Simulation summary

In2Al3BN6 (space group Cm, no. 8) was studied in DFT (PBEsol), where its mass density equals 5.071 g/cc, its average nearest-neighbor distance equals 1.823 Å, its a-axis lattice constant equals 11.81 Å, its b-axis lattice constant equals 3.139 Å, its cell length c equals 7.373 Å and its lattice angle β of the conventional cell equals 103.7 degrees.